When magnesium fluosilicate (MgSiF₆) in Pn3̄ is calculated with G₀W₀@r²SCAN, the calculated E_g,dir − E_g (G0W0, no excitonic effects) is 0.00 eV.
We ran G₀W₀@r²SCAN on Ba₂SiB₂F₁₄ in P1 and found that its calculated E_g,dir − E_g (G0W0, no excitonic effects) is 0.02 eV.
We ran G₀W₀@r²SCAN on orthorhombic tin(II) tungstate and found that its calculated E_g,dir − E_g (G0W0, no excitonic effects) is 0.03 eV.
We ran G₀W₀@r²SCAN on PdBaO₂ in R3̄ and found that its calculated E_g,dir − E_g (G0W0, no excitonic effects) is 0.11 eV.
When LiSi₃BO₈ in P1 is calculated with G₀W₀@r²SCAN, the calculated E_g,dir − E_g (G0W0, no excitonic effects) is 0.10 eV.
When NbAlMg₂O₆ in Pna2₁ is calculated with G₀W₀@r²SCAN, the calculated E_g,dir − E_g (G0W0, no excitonic effects) is 0.00 eV.
When BeMg₄Si₅F₃₀ in P1 is calculated with G₀W₀@r²SCAN, the calculated E_g,dir − E_g (G0W0, no excitonic effects) is 0.00 eV.
When NbScMg₂O₆ in R3 is calculated with G₀W₀@r²SCAN, the calculated E_g,dir − E_g (G0W0, no excitonic effects) is 0.13 eV.
We ran G₀W₀@r²SCAN on ScNaGeS₄ in C2/m and found that its calculated E_g,dir − E_g (G0W0, no excitonic effects) is 0.04 eV.
When Ga3AlN4 in P63mc is calculated with G₀W₀@r²SCAN, the calculated E_g,dir − E_g (G0W0, no excitonic effects) is 0.00 eV.
We ran G₀W₀@r²SCAN on GaInS₃ in Cmc2₁ and found that its calculated E_g,dir − E_g (G0W0, no excitonic effects) is 0.15 eV.
We ran G₀W₀@r²SCAN on PdNiBa₂O₄ in P2₁/m and found that its calculated E_g,dir − E_g (G0W0, no excitonic effects) is 0.05 eV.
When NbMgYCaO₆ in P2₁ is calculated with G₀W₀@r²SCAN, the calculated E_g,dir − E_g (G0W0, no excitonic effects) is 0.05 eV.
When rhombohedral LaAlO3 in R-3c is calculated with G₀W₀@r²SCAN, the calculated E_g,dir − E_g (G0W0, no excitonic effects) is 0.09 eV.
We ran G₀W₀@r²SCAN on BeB2O4 in Pna21 and found that its calculated E_g,dir − E_g (G0W0, no excitonic effects) is 0.09 eV.
We ran G₀W₀@r²SCAN on MoScO₄F in P4/nmm and found that its calculated E_g,dir − E_g (G0W0, no excitonic effects) is 0.00 eV.